Computed values

harmonic transition-state theory on optB88-vdW//rev-vdW-DF2 run on I loss from SiI3N(C(CH3)(NCH(CH3)2))(CH(CH3)2)* to give SiI2N(C(CH3)(NCH(CH3)2))(CH(CH3)2)* and I* on Ni-terminated δ-Ni2Si(100) (cell with b < a < c) (remark: the same calculation in rev-vdW-DF2 missed its lab check on barriers; a lower, chelated state may have been missed; further bonds break past the saddle) finished: log10 of the forward rate constant in s⁻¹ (200 °C) = 11.7, log10 of the forward rate constant in s⁻¹ (300 °C) = 11.9, log10 of the forward rate constant in s⁻¹ (400 °C) = 12.0
ωB97M-V/C-PCM//B3LYP-D4 run on aqueous HF + HCl etch step that breaks the Si-O bond of the SiO2 model cluster Si(OSiH3)(OH)2-OSiH3, 3 further explicit waters, etchant at 1 mol/L, its parts already together, associative path (remark: this method missed its lab check) finished: Gibbs energy barrier at 25 °C (largest rise from the reactants or any minimum reached first) = 62.7 kJ/mol, log10 of the Eyring rate per bond in s⁻¹ (25 °C, 1 mol/L of preassociated etchant) = 1.8
r2SCAN+rVV10 run on wurtzite AlN with Mg on 4.17% of the cation sites and Ge on 4.17% of the cation sites, stress-free, one quasi-random Al44Mg2Ge2N48 cell finished: effective coordination number of Al = 4.0, mean bond length of Al = 1.889 Å, effective coordination number of Mg = 4.0, mean bond length of Mg = 2.030 Å, effective coordination number of Ge = 4.0, mean bond length of Ge = 1.874 Å
rev-vdW-DF2//r2SCAN+rVV10 run on pristine monoclinic HfO2(001), etch step NF3(g) → F (on 2 Hf) + NF2 (on 1 Hf) (NF3 breaking its N-F bond), 1.06 nm² cell (remark: not checked against measurements; the surface is metastable, as it has a lower form) finished: adsorption energy before reaction (negative if bound) = -0.33 eV
a mean-field microkinetic model on optB88-vdW//rev-vdW-DF2 (worse than guessing on published processes) run on thermal ALD of WSi2 on Si-terminated tetragonal WSi2(112) using W(CH3)6 and then SiH2I2, doses: 10 Pa for 2 s then 100 Pa for 10 s, with 5 s purges (remark: this model missed its lab check; growth from the precursor alone may be false; the model has no sink for the precursor's carbon, so any that stays limits growth; some by-products' volatility is assumed; saturation is unsure, as dense layers rebuild the surface; no growth of WSi2, with solid C favoured; that may be false, as this functional puts deposition too far uphill) finished: net Si growth per cycle (200 °C) = 0.00 atoms/nm², net W growth per cycle (200 °C) = 0.00 atoms/nm²
transition-state theory on HSE06-D3(BJ)//r2SCAN+rVV10 run on hydroxylated (-111) surface of monoclinic ZrO2, with 4.5 bridging OH groups per nm², MoCl5 adsorbed on a full inhibitor layer of bis(dimethylamino)dimethylsilane (bound by SiMe2(NMe2)2 + H* → SiC4H12N* + C2H7N; 2.3 per nm²), 1.33 nm² cell, gas at 10 Pa (remark: not checked against measurements; the reference layer relaxed to a lower form; with estimated vibrations) finished: log10 of the equilibrium fractional coverage by the intact molecule, ignoring reactions (400 °C) = -9.6
harmonic transition-state theory on RPBE//rev-vdW-DF2 run on Si2H6* dissociation to SiH3SiH2* + H* on Cl/Rh(111) with 4.0 Cl atoms/nm², 1.01 nm² cell (remark: any barrier to entering the layer is left out; the saddle is mainly another motion than the bond's breaking) finished: log10 of the reaction probability per collision from the gas (300 °C, if the layer doesn't block it) = -7.2
rev-vdW-DF2 run on reaction Ir(acac)(CO)2(g) → Ir(s) + C2H4(g) + 1/2 C2H2(g) + 4 CO(g) + H2(g), acac: acetylacetonate (remark: this method missed its lab check, putting depositions too far uphill) finished: electronic reaction energy = 5.88 eV, reaction free energy with each gas at 1 bar (200 °C) = 1.38 eV, reaction free energy with each gas at 1 bar (300 °C) = 0.57 eV, reaction free energy with each gas at 1 bar (400 °C) = -0.24 eV